Computed values

According to optB88-vdW//r²SCAN+rVV10, the reaction [S]* + Ru(tmm)(CO)3 → [S]Ru(tmm)(CO)2* + CO (Ru(tmm)(CO)3 = tricarbonyl(trimethylenemethane)ruthenium) at a full inhibitor layer of benzenethiol (bound by PhSH → C6H5* + S* + ½ H2; 1.9 per nm²) on bare Ru(0001) surface (in-plane cell area 1.57 nm²) (remark: not checked against measurements) has an energy change of reaction from isolated reactants to adsorbed products of -0.06 eV and a reaction energy to the fully separated products, referenced to the separated reactants of 0.15 eV.
According to RPBE//rev-vdW-DF2, the step from cyclo[C(CCH)CHCHCHCHCH]* and O* (initial state) to cyclo[C(CCH)CCHCHCHCH]* and OH* (final state) on the Mo(110) facet (remark: not checked against measurements) has a reaction energy relative to isolated adsorbed species, without coadsorbate interactions of 1.31 eV.